Calculated properties

According to HSE06-D3(BJ)//r2SCAN+rVV10, the reaction O-H* + WF6 → O-WF5* + HF at a full inhibitor layer of aniline (bound by aniline + OH* → C6H6N* + H2O; 4.5 per nm²), less one molecule per cell, on non-crystalline Al2O3 with 7.2 surface OH groups per square nanometer (1.11 nm² supercell) (remark: not checked against measurements; from a constrained structure, not a true saddle; one patch of a glass that a learned potential made; the slab has a lower form; the true top may be higher) has an energy of the transition state with respect to the separated reactants of 1.19 eV, an Ea from the adsorbed state of 1.93 eV and a change in transition-state energy on inhibition, inhibited minus uninhibited, most favourable site on each surface of 1.89 eV.
According to optB88-vdW//r2SCAN+rVV10, the reaction [C4H9S]* + Hf(NMe2)4 → NMe2* + [C4H9S]Hf(NMe2)3 (Hf(NMe2)4 = tetrakis(dimethylamido)hafnium) at a full inhibitor layer of butanethiol (bound by BuSH + OH* → C4H9S* + H2O; 5.7 per nm²), less one molecule per cell, on wurtzite CoO(0001) with 5.7 bridging OH per nm² (a model of cobalt's native oxide) (1.40 nm² cell) (remark: not checked against measurements; from a constrained structure, not a true saddle; this method nearly closes the oxide's gap) has an energy of the transition state with respect to the separated reactants of 4.06 eV and an Ea from the adsorbed state of 4.83 eV.
At the optB88-vdW//r2SCAN+rVV10 level, the reaction Hf(NMe2)4 → Hf(NMe2)3* + NMe2* (Hf(NMe2)4 = tetrakis(dimethylamido)hafnium) at a full inhibitor layer of butylamine (bound by BuNH2 → C4H10N* + ½ H2; 6.1 per nm²), less one molecule per cell, on clean (111) surface of copper (1.48 nm² supercell) (remark: not checked against measurements; a surface atom is drawn up, over an unknown barrier; from a constrained structure, not a true saddle; the inhibitors move aside, over an unknown barrier) shows an energy of the transition state with respect to the separated reactants of 2.73 eV and an Ea from the adsorbed state of 3.60 eV.
According to r2SCAN+rVV10, the reaction [C4H10O3P]* + Ru(tmm)(CO)3 → [C4H10O3P]Ru(tmm)(CO)2* + CO (Ru(tmm)(CO)3 = tricarbonyl(trimethylenemethane)ruthenium) at a full inhibitor layer of butylphosphonic acid (bound by BuPO3H2 + OH* → PC4H10O3* + H2O; 3.3 per nm²), less one molecule per cell, on amorphous HfO2 with 6.7 OH per nm² (1.19 nm² cell) (remark: not checked against measurements; an unconfirmed saddle; one patch of a glass that a learned potential made) has an energy of the transition state with respect to the separated reactants of 1.00 eV and an Ea from the adsorbed state of 1.78 eV.
According to optB88-vdW//r2SCAN+rVV10, the reaction HfCp(NMe2)3 → C11H22HfN3* + H* (by C-H scission; HfCp(NMe2)3 = (cyclopentadienyl)tris(dimethylamido)hafnium) at a full inhibitor layer of butyl(dimethylamino)dimethylsilane (bound by SiMe2(nBu)(NMe2) → SiC8H20N* + ½ H2; 2.0 per nm²) on clean (110) surface of tungsten (1.48 nm² supercell) (remark: not checked against measurements) has an energy of the transition state with respect to the separated reactants of 0.54 eV, an Ea from the adsorbed state of 1.76 eV and a change in transition-state energy on inhibition, inhibited minus uninhibited, most favourable site on each surface of 3.06 eV.
At the r2SCAN+rVV10 level, the reaction Si-O + H2O → Si-OH + H-O of one molecule with one Si-O bond in porous OSG low-k dielectric (SiCOH) with Si:CH3 = 3:2 (represented by Si27C18O45H54) (one representative site, d(Si–O) = 1.63 Å, ∠Si–O–Si = 133°, attacked Si bound to 3 O + 1 C, leaving O to 2 Si) (remark: barely checked against measurements; the glass is a bond-switching model; probably about 0.2 eV too low, to judge by coupled cluster on molecules) shows an ETS (vs. free gas + empty glass) of 1.39 eV and a reaction barrier measured from the molecule's most stable state beside the bond of 1.76 eV.
At the HSE06-D3(BJ)//r2SCAN+rVV10 level, the reaction [C5H9O2]* + Ru(EtCp)2 → EtCp* + [C5H9O2]Ru(EtCp) (Ru(EtCp)2 = bis(ethylcyclopentadienyl)ruthenium) at a full inhibitor layer of pivalic acid (bound by tBuCOOH + OH* → C5H9O2* + H2O; 0.7 per nm²) on methylated a-SiO2 representing SiOCH, with surface densities of 2.8 nm⁻² for Si-CH3 and 1.4 nm⁻² for OH (1.45 nm² supercell) (remark: not checked against measurements; a higher saddle may lie on the way; from a constrained structure, not a true saddle; one patch of a glass that a learned potential made; the slab may have a lower form) shows an energy of the transition state with respect to the separated reactants of 3.76 eV and an Ea from the adsorbed state of 4.61 eV.
At the rev-vdW-DF2//r2SCAN+rVV10 level, the reaction [C2H5O]* + Mo(NtBu)2(NMe2)2 → NMe2* + [C2H5O]Mo(NtBu)2(NMe2) (Mo(NtBu)2(NMe2)2 = bis(tert-butylimido)bis(dimethylamido)molybdenum) at a full inhibitor layer of ethanol (bound by EtOH → C2H5O* + ½ H2; 5.9 per nm²), less one molecule per cell, on clean (110) surface of molybdenum (1.54 nm² supercell) (remark: not checked against measurements; a lower path may exist; an unconfirmed saddle; the reference layer relaxed to a lower form) shows an energy of the transition state with respect to the separated reactants of 2.24 eV and an Ea from the adsorbed state of 2.89 eV.
At the ωB97M-V//r2SCAN+rVV10 level, the reaction O-H* + HfCl4 → O-HfCl3* + HCl at a full inhibitor layer of bis(dimethylamino)dimethylsilane (bound by SiMe2(NMe2)2 + H* → SiC4H12N* + C2H7N; 3.1 per nm²) on non-crystalline Ta2O5 with 4.7 surface OH groups per square nanometer (1.27 nm² supercell) (remark: not checked against measurements; an unconfirmed saddle; one patch of a glass that a learned potential made; the slab has a lower form) shows an energy of the transition state with respect to the separated reactants of 0.59 eV, an Ea from the adsorbed state of 1.07 eV and a change in transition-state energy on inhibition, inhibited minus uninhibited, most favourable site on each surface of 1.96 eV.
According to rev-vdW-DF2//r2SCAN+rVV10, the reaction Hf(OtBu)4 → C16H35HfO4* + H* (by C-H scission; Hf(OtBu)4 = tetrakis(tert-butoxo)hafnium) at a full inhibitor layer of acetic acid (bound by AcOH → C2H3O2* + ½ H2; 7.6 per nm²) on clean (0001) surface of ruthenium (1.57 nm² supercell) (remark: not checked against measurements; from a constrained structure, not a true saddle; the inhibitors move aside, over an unknown barrier) has an energy of the transition state with respect to the separated reactants of 4.37 eV, an Ea from the adsorbed state of 5.00 eV and a change in transition-state energy on inhibition, inhibited minus uninhibited, most favourable site on each surface of 5.92 eV.
At the r2SCAN+rVV10 level, the reaction N-H* + Mo(NMe2)4 → N-Mo(NMe2)3* + HNMe2 (Mo(NMe2)4 = tetrakis(dimethylamido)molybdenum) at a full inhibitor layer of acetic acid (bound by AcOH + NH2* → C2H3O2* + NH3; 4.3 per nm²), less one molecule per cell, on amorphous Si3N4 with 4.3×10¹⁴ cm⁻² NH2 and 4.3×10¹⁴ cm⁻² NH (1.16 nm² supercell) (remark: not checked against measurements; its edge-sharing tetrahedra may be unusually reactive; one patch of a glass that a learned potential made; the slab has a lower form) shows an energy of the transition state with respect to the separated reactants of 0.83 eV, an Ea from the adsorbed state of 1.63 eV, a change in transition-state energy on inhibition, inhibited minus uninhibited, most favourable site on each surface of 0.95 eV and an overall reaction energy, separated reactants to separated products of -0.13 eV.
According to rev-vdW-DF2//r2SCAN+rVV10, the reaction [C6H6N]* + HfCl4 → Cl* + [C6H6N]HfCl3 at a full inhibitor layer of aniline (bound by aniline → C6H6N* + ½ H2; 4.5 per nm²) on bare TiN(100) slab (1.78 nm² supercell) (remark: not checked against measurements; from a constrained structure, not a true saddle; the constraint may raise the top) has an energy of the transition state with respect to the separated reactants of 1.39 eV and an Ea from the adsorbed state of 1.64 eV.
At the rev-vdW-DF2 on r2SCAN+rVV10 geometries level, the reaction P-O + HCl → P-Cl + H-O of one molecule with one P-O bond in PSG with a 1:8 P:Si atomic ratio (modeled as Si32P4O74) (3 typical bonds, averaged) (remark: barely checked against measurements; the glass is a bond-switching model; probably about 0.2 eV too low, to judge by coupled cluster on molecules; at some sites a higher saddle may lie on the way) shows an ETS (vs. free gas + empty glass) of 2.04 eV and a reaction barrier measured from the molecule's most stable state beside the bond of 2.46 eV.
At the rev-vdW-DF2//r2SCAN+rVV10 level, the reaction O-H* + Ru(tmm)(CO)3 → O-Ru(CO)3(tmm·H)* (Ru(tmm)(CO)3 = tricarbonyl(trimethylenemethane)ruthenium) at a full inhibitor layer of 3-hexyne (bound by hexyne + H* → C6H11*; 2.7 per nm²), less one molecule per cell, on amorphous MoO3 with 4.1 OH per nm² (a model of molybdenum's native oxide) (1.46 nm² cell) (remark: not checked against measurements; a surface atom is drawn up, over an unknown barrier; an unconfirmed saddle; one patch of a glass that a learned potential made) shows an energy of the transition state with respect to the separated reactants of 0.95 eV, an Ea from the adsorbed state of 1.66 eV and a change in transition-state energy on inhibition, inhibited minus uninhibited, most favourable site on each surface of 0.77 eV.
According to PBE0-D3(BJ) on r2SCAN+rVV10 geometries, the reaction Si-N + NH3 → Si-NH2 + H-N of one molecule with one Si-N bond in amorphous silicon nitride with excess silicon and 13 at.% incorporated H (SiN:H, simulated as Si52N56H16) (one typical site, r(Si–N) = 1.71 Å, CN of attacked Si = 1 H + 3 N, CN of leaving N = 3 Si, θ(Si–N–Si) = 115°, 118° from the reacting bond) (remark: barely checked against measurements; the glass is a bond-switching model; probably about 0.2 eV too low, to judge by coupled cluster on molecules; the attacked bond doesn't fully break; includes a lasting rearrangement of the glass) has an ETS (vs. free gas + empty glass) of 2.88 eV.
According to rev-vdW-DF2//r2SCAN+rVV10, the reaction Hf(NMe2)4 → C8H23HfN4* + H* (by C-H scission; Hf(NMe2)4 = tetrakis(dimethylamido)hafnium) at a full inhibitor layer of acetic acid (bound by AcOH → C2H3O2* + ½ H2; 6.8 per nm²) on bare Co(0001) (1.47 nm² cell) (remark: not checked against measurements; the inhibitors move aside, over an unknown barrier) has an energy of the transition state with respect to the separated reactants of 1.40 eV and an Ea from the adsorbed state of 1.96 eV.